DFT results

Formula & Symmetry & System & Method & Remark & Result \\
\hline
amorphous In2O3 & - & In atom (bonded to 5 O and 1 H; to 5 O without the defect; 2.02 Å from the defect) at interstitial H (charge -1; as H on metal; nearest metals In at 1.8 Å, In at 2.0 Å, In at 2.9 Å, In at 3.1 Å and In at 3.1 Å) & HSE06 on r2SCAN geometries & such values missed their lab check, which had only other elements; a learned potential made the glass; usually not the lowest form at this charge; includes a lasting rearrangement of the glass & ¹¹⁵In C_Q 233 MHz \\
saddle point for the gas-phase Ga(C2H5)3 + CH3CH2OH → Ga(CH3CH2O)(C2H5)2 + C2H6 protonolysis reaction & - & reaction path with spin multiplicity 1 & ωB97X-D3(BJ) & - & breaking Ga–C bond length 2.21 angstrom; MBO of the breaking Ga–C bond 0.57; breaking H–O bond length 1.21 angstrom; MBO of the breaking H–O bond 0.46; Ga-O distance (forming bond) 2.01 angstrom; Mayer bond order of the forming Ga-O bond 0.49 \\
clean monoclinic HfO2(001) slab & - & C atom (in C3H9Si; bonded to 3 H and Si; one of 3 alike) of reacted SiMe3(NHSiMe3) (split into C3H10NSi (on Hf) and C3H9Si (on O)), 0.95 nm⁻² coverage & PBEsol ΔSCF on r2SCAN+rVV10 geometries & its lab check passed, but had no case like this; the surface is metastable, as it has a lower form; other products may be lower & C 1s core-level binding energy (CLBE, from the surface's pre-adsorption vacuum level, aligned to one measured peak) 289.56 eV \\
amorphous Ga-Zn mixed oxide with a molar Ga-to-Zn ratio of 5:1 & - & O atom (bonded to 2 Ga and 1 Zn; 3.94 Å from the defect) at interstitial H (charge -1; as H on metal; nearest metals Ga at 1.6 Å, Zn at 1.9 Å, Ga at 3.0 Å, Ga at 3.2 Å and Ga at 3.2 Å) & LAK on r2SCAN geometries & such values missed their lab check; a learned potential made the glass; usually not the lowest form at this charge & ¹⁷O quadrupolar coupling constant C_Q -2.67 MHz \\
distorted form of the adsorbate-free c-TaN(100) surface & - & Ge atom (in Cl2Ge; bonded to 2 Cl, and to Ta of the surface) of reacted GeCl4 (split into Cl2Ge (on Ta) and 2 × Cl (on Ta)), 0.65 nm⁻² coverage & r2SCAN+rVV10 & the thin slab distorts; the surface is metastable, as it has a lower form; other products may be lower & shortest Ge–Cl bond length 2.55 angstrom; largest bonded Ge–Cl distance 2.59 angstrom; Ge–Ta bond length to the surface 2.74 angstrom; z coordinate relative to the highest non-hydrogen atom of the slab without adsorbate 2.1 angstrom \\
Al7ScN8 & Cm & vanadium-for-Al substitution, chemically ordered alloy, 2a site, 4 N neighbors, mean bond length 1.91 Å & HSE06 & this method missed its lab check on levels & zero-phonon line for electron capture in charge state +1 2.89 eV; relaxation energy E_rel (electron capture, initial charge +1) 0.86 eV; avg. phonon energy (e⁻ capture at q = +1) 94 meV; Huang–Rhys factor S (lower bound, electron capture, q = +1) 9.2; classical barrier for nonradiative electron capture in the +1 charge state 1.19 eV; emission peak energy for radiative electron capture in charge state +1 2.02 eV \\
H interstitial near the interface between HfO2 and In-terminated InAs(001) & - & 6.2 Å into the InAs from interface 1, the upper cation-terminated (001) face of InAs against HfO2, bonded to 1 As at charge +1, bonded to 1 In at charge -1 & HSE06 & one site in one model; one charge is only metastable; this method missed its lab check & thermodynamic charge transition level ε(+1/0) referenced to the InAs valence band maximum 1.18 eV; energy from the +1/0 defect transition level up to the InAs CBM -0.93 eV; E(+1/0) − E_V, with E_V of amorphous HfO2 3.71 eV; E_CBM(a-HfO2) − ε(+1/0) 1.84 eV \\
metal-insulator-metal stack (amorphous Al2O3, TaN(001) electrodes, O excess of 4.8 atoms/nm²) & - & O atom (bonded to 3 Al at 1.79 to 1.97 Å; 2.6 Å from the defect's centre; 3.8 Å into the amorphous Al2O3 from the electrode's outer plane) at F on O's site (2.1 Å into the amorphous Al2O3 from the electrode's outer plane) in a stack & r2SCAN ΔSCF & atoms' shifts narrowly missed their lab check; one small model of the interface; the stack has a lower, rebuilt form; the shift's zero is unsure by a few tenths of an eV & O 1s CLS vs. the mean BE 3–5.5 Å from the metal in defect-free a-Al2O3 -0.06 eV \\
Ni & Fm-3m & Ni-vacancy-assisted migration of Ni-site Au, path: the lowest for long-range travel & PBEsol & - & E_m 1.24 eV \\
the aqueous cleavage of the Si-O bond of Si(SiH3)3-OH (a cluster model of silicon) by water (helped by H3PO4) & - & 3 further explicit waters, etchant at 1 mol/L, direct path with no adduct & ωB97M-V/SMD//B3LYP-D4 & this method missed its lab check & Gibbs free energy barrier at 25 °C (largest rise from the reactants or any preceding minimum) 73.2 kJ/mol; decadic logarithm of the Eyring–Polanyi rate per bond in s⁻¹ at 25 °C with etchant at 1 mol dm⁻³ 0.0; log_10 of the per-bond second-order Eyring rate constant (M⁻¹ s⁻¹) at 25 °C in the dilute limit 0.0 \\
single Pt atom adsorbed on W(110) at a biaxial strain of −1.5% & - & - & r2SCAN+rVV10 & this method missed its lab check on metal adatoms & atomic adsorption energy with respect to the isolated atom (negative means binding) -6.921 eV \\
Si(100)-(2×1) surface with every surface dimer terminated by one Cl per atom & - & etch step (*Si)2(*SiCl)SiCl + Cl(g) → (*Si)(*SiCl)SiCl2 + *Si• (Cl• breaking the Si-Si back bond; biaxially strained by +2%), lateral cell area of 1.23 nm² & HSE06-D3(BJ)//r2SCAN+rVV10 with a ωB97M-V cluster correction & r2SCAN+rVV10 missed its lab check on barriers; a barrierless path may exist; semilocal DFT tends to lower or remove radicals' barriers; the saddle may be that of another motion; without the halogen atom's spin-orbit coupling & E_TS − E_separated reactants -0.07 eV \\
an As vacancy with added 2 F near the interface of Al2O3 on Ga-terminated GaAs(001) & - & 1.7 Å into the GaAs from interface 1, the upper cation-terminated (001) face of GaAs against Al2O3 & HISS & one site in one model; the defect moves or rebonds away from this site; not checked against measurements & binding energy relative to 2 free F atoms (positive if bound), Fermi level at the CBM of GaAs 9.20 eV \\
yttrium interstitial in amorphous La2O3 & - & midgap Fermi level & r2SCAN+rVV10 on r2SCAN geometries & not checked against measurements; a learned potential made the glass & ground-state charge state 3 e \\
hydroxylated wurtzite ZnO(0001), with 5.6 bridging OH per nm² & - & Sn atom (in C2H7O3Sn; bonded to 3 O, and to 2 O of the surface) of the adsorbed product of the step O-Sn(OMe)3* + H2O → O-Sn(OH)(OMe)2* + MeOH (earlier: Sn(OMe)4 monomer binds at O-H and loses OMe as MeOH), coverage 0.92 per nm² & r2SCAN+rVV10 & the slab has an unscreened polarization field; the product may have lower forms & shortest Sn–O bond length 1.97 angstrom; largest bonded Sn–O distance 2.08 angstrom; length of the shortest bond from tin to surface oxygen 1.95 angstrom; Sn-O bond length to surface (max) 2.08 angstrom; z coordinate relative to the highest non-hydrogen atom of the slab without adsorbate 1.4 angstrom \\
In-Ga-Zn oxide (amorphous, 10:1:1 metal atomic ratio) & - & O atom (bonded to 3 In and 1 Zn; 3.65 Å from the defect) at an O vacancy (charge +2; the missing O was bonded to 2 In and 1 Zn; nearest metals Zn at 1.9 Å, In at 2.2 Å, In at 2.3 Å, In at 3.2 Å and In at 3.5 Å) & LAK on r2SCAN geometries & such values missed their lab check; a learned potential made the glass; the sign means little, as η is near 1 & ¹⁷O quadrupolar coupling constant C_Q -1.78 MHz \\